First-principles data

YNi3Zn9 in C2/m, monoclinic by r²SCAN => formation energy per atom -0.29 eV/atom
Cu4ScIn3Si4S16 in P-4, tetragonal by r²SCAN => formation energy per atom -0.80 eV/atom
Ba3Nb4O12 in Im-3m, cubic by r²SCAN => formation energy per atom -3.11 eV/atom
Li7Ta11N16 in P2/c, monoclinic by r²SCAN => formation energy per atom -1.27 eV/atom
Li6Mg5Sb4O16F4 in I-4, tetragonal by r²SCAN => formation energy per atom -2.33 eV/atom
GdFe15InSi15O48 in P1, triclinic by r²SCAN+U => formation energy per atom -2.49 eV/atom
ZnSnClF3 in R3m, rhombohedral by r²SCAN+rVV10 => formation energy per atom -2.15 eV/atom
Rb3P7 in P-3 by r²SCAN+rVV10 => formation energy per atom -0.48 eV/atom
Pb7Cr8PoO32 in P1 by r²SCAN => formation energy per atom -1.72 eV/atom
Ni8Cu in Immm, orthorhombic by r²SCAN => formation energy per atom 0.02 eV/atom
Cd16Zn16OTe31 in Cmm2, orthorhombic by r²SCAN => formation energy per atom -0.56 eV/atom
Sc4Te5 in I4/m by r²SCAN => formation energy per atom -1.39 eV/atom
Ba7Cu4Ir4SbO24 in P1 by r²SCAN+U => formation energy per atom -1.77 eV/atom
HgW4S8 in R-3m, rhombohedral by r²SCAN => formation energy per atom -0.83 eV/atom
BaTeO4 in Pbcn by r²SCAN => formation energy per atom -1.97 eV/atom
Y5Si3 in I4/mcm, tetragonal by r²SCAN => formation energy per atom -0.72 eV/atom
Ir3Sb3Te8 in Cmcm, orthorhombic by r²SCAN => formation energy per atom -0.24 eV/atom
Zr3SbO8 in P1, triclinic by r²SCAN => formation energy per atom -3.12 eV/atom
CsRh4Pd4Zn2As4 in P4/mmm, tetragonal by optB86b-vdW => formation energy per atom -0.49 eV/atom
MnFe4Co2Al in Pmma by r²SCAN => formation energy per atom -0.17 eV/atom
KNaBaCu4O8 in Amm2 by r²SCAN+U => formation energy per atom -1.25 eV/atom
LaPaSe2 in R-3m, rhombohedral by r²SCAN => formation energy per atom -1.77 eV/atom
Bi2Mg6O9 in Aem2, orthorhombic by r²SCAN+U => formation energy per atom -2.50 eV/atom
CuZnScS3 in R3m by r²SCAN => formation energy per atom -1.31 eV/atom
BaMgH3Cl in Pnma by r²SCAN => formation energy per atom -1.02 eV/atom
Sr9Pb3Ir8O36 in R32, rhombohedral by HSE => formation energy per atom -1.42 eV/atom
Ca24Mg7PtO32 in Fmmm, orthorhombic by r²SCAN => formation energy per atom -2.98 eV/atom
Mn4Sc3HfTi8O24 in R3, rhombohedral by r²SCAN => formation energy per atom -3.11 eV/atom
Cu3Be4Al5O16 in P-1, triclinic by r²SCAN+U => formation energy per atom -2.53 eV/atom
Cu6Al19Se32 in P-4, tetragonal by r²SCAN => formation energy per atom -0.89 eV/atom
Na7GdBe8AlO4(AsO4)7 in C2, monoclinic by r²SCAN => formation energy per atom -2.21 eV/atom
Co7NiSi16 in Fm-3m by r²SCAN => formation energy per atom -0.41 eV/atom